First-principles data

1. beta-Ga2O3 in C2/m, gallium-calcium pair (Ga_i–Ca_Ga), charge 0, on the Ga site with 6 O at 1.94 to 2.07 Å, atom: Ca with 6 O at 2.17 to 2.32 Å, part of the defect: HSE06 ΔSCF on r2SCAN geometries (remark: such values missed their lab check, which had only other elements) ΔE_B(Ca 2p) relative to Ca_Ga (q = -1) 0.58 eV